Computed values

PbSb2Se2Te2, sheet; LDA; average nearest-neighbor distance: 2.918 Å; vertical height h between the lowest and highest atoms: 10.67 Å; unit cell dimension a: 4.164 Å; mean bond length between the Pb site and its 6 nearest neighbours: 3.126 Å
orthorhombic tridymite (SiO2) in C222_1, +2% biaxial strain in the (001) plane, other dimensions held; PBE; average nearest-neighbor distance: 1.631 Å; smallest first-neighbour distance of oxygen: 1.625 Å; largest O–ligand distance in the first coordination shell: 1.637 Å
rhombohedral ScLuO3 in R-3c, on the lattice of YLuO3; PBEsol; average nearest-neighbor distance: 2.048 Å; mean bond length between the Sc site and its 3 nearest neighbours: 1.999 Å
cubic ordered Sc0.25Al0.75N in P-43m, on the lattice of GaAl3N4; LDA; average nearest-neighbor distance: 1.874 Å; mean bond length between the Sc site and its 4 nearest neighbours: 1.991 Å
cubic LiAl in Fd-3m, on the lattice of LiIn; PBEsol; average nearest-neighbor distance: 2.933 Å; mean bond length between the Al site and its 8 nearest neighbours: 2.933 Å
Hf2Nb3 in Fmmm, +1.5% biaxial strain in the (100) plane, other dimensions held; PBE; average nearest-neighbor distance: 2.854 Å; smallest first-neighbour distance of niobium: 2.716 Å; largest Nb–ligand distance in the first coordination shell: 3.537 Å
WS2, sheet, +3% biaxial strain in its plane; PBE; average nearest-neighbor distance: 2.442 Å; vertical height h between the lowest and highest atoms: 3.081 Å; smallest first-neighbour distance of sulfur: 2.442 Å; largest S–ligand distance in the first coordination shell: 2.442 Å
orthorhombic SnGe2N4 in Imma, +2% biaxial strain in the (001) plane, other dimensions held; PBEsol; average nearest-neighbor distance: 1.987 Å; smallest first-neighbour distance of nitrogen: 1.916 Å; largest N–ligand distance in the first coordination shell: 2.157 Å